Computed values

Na2LiBrI2 (space group Cmcm)
functional: PBEsol
static k value: 13.3

SrCa5Ga4As8 (space group C2)
functional: PBEsol
remark: doubtful
static k value: 23.3

Ca6HfSe5S3 (space group Fmm2)
functional: PBEsol
static k value: 13.0

MgCdZnS3 (space group R3m), +2% uniaxial strain along [11-20], other dimensions held
functional: PBEsol
static k value: 8.8

Na2BaSrAs2 (space group P-4m2)
functional: r²SCAN+D3(BJ)
static k value: 9.7

Na4AuIBrCl (space group P2/m)
functional: r2SCAN
static k value: 7.2

α-cristobalite GeO2, +2.25% uniaxial strain along [100]
functional: PBEsol
static k value: 5.7
lab value: unstrained GeO2 (phase not stated): static permittivity 7.44 (in the basal plane, 298 K, infrared)

Zn2Al3InO8 (space group R-3m)
functional: r²SCAN+D4
static k value: 9.6

SrInGaSnO6 (space group R3)
functional: PBEsol
static k value: 13.5

SrPbCdO2ICl (space group Cm)
functional: r2SCAN
static k value: 14.7

Cd2HfSnO6 (space group R3), +3% biaxial strain in the (0001) plane, other dimensions held
functional: PBEsol
static k value: 26.5

YCuSe2 (space group R-3m)
functional: PBEsol
static k value: 11.0

Sb2ScAlO6 (space group R3m), +2.25% shear strain between [1-100] and [0001]
functional: PBEsol
static k value: 15.4

Al4P3As (space group Amm2)
functional: PBEsol
static k value: 10.8

RbLiO2 (space group P63/mmc)
functional: LDA
static k value: 8.5

HgCdC4N4S4 (space group I-4), -3% uniaxial strain along [100]
functional: r2SCAN
static k value: 6.6

LuAgO2 (space group P63/mmc)
functional: r2SCAN
static k value: 10.3

LiCu2VS4 (space group P-42m)
functional: PBEsol
remark: doubtful
static k value: 6.4

BeCdSe2 (space group Pmn21)
functional: r2SCAN
static k value: 9.4

Cd3BeS2Se2 (space group R3m)
functional: PBEsol
remark: doubtful
static k value: 10.2

K2SnH6 (space group P-3m1)
functional: PBEsol
remark: doubtful
static k value: 9.0

Sr6STeSe4 (space group C2/m)
functional: PBEsol
static k value: 11.9

In2Al5P3As4 (space group R3m), -4.5% uniaxial strain along [0001], other dimensions held
functional: r2SCAN
static k value: 10.4

Be2ZnSe3 (space group Cc), +2.4% biaxial strain in the (001) plane
functional: r2SCAN
static k value: 8.6

BaNb2O6 (space group C2/m)
functional: PBEsol
static k value: 17.2
lab value: BaNb2O6 (orthorhombic): static permittivity 30 (ceramic, at microwave frequencies)

Na2CsNbO4 (space group I-42m)
functional: PBEsol
static k value: 6.9

BaZrN2 (space group P4/nmm), at 4 GPa
functional: r2SCAN
static k value: 26.6

MgZnHgO3 (space group P2/m)
functional: PBEsol
remark: doubtful
static k value: 15.3

Cu2CdSiS2Te2 (space group C2)
functional: PBEsol
remark: doubtful
static k value: 13.1

CsNaPH (space group P3m1), at 2 GPa
functional: r2SCAN
static k value: 8.3

Li2Ga2S3Se (space group C2), +2.25% shear strain between [001] and [010]
functional: PBEsol
static k value: 8.1

K2CdSiTe4 (space group I-42m), +2.4% shear strain between [110] and [001]
functional: PBEsol
remark: doubtful
static k value: 10.8